We ran r2SCAN on In2Pd2Ni2ZrHf (space group P-4m2) and found that its plasma energy is 4.11 eV, its √⟨v_F²⟩ is 4.00 ×10⁵ m/s, its ρ0 × λ is 12.3 ×10⁻¹⁶ Ω m², its minimum unscreened plasma frequency is 4.09 eV, its largest principal plasma frequency is 4.16 eV and its resistivity scaling figure of merit ρλ for the best axis is 12.3 ×10⁻¹⁶ Ω m².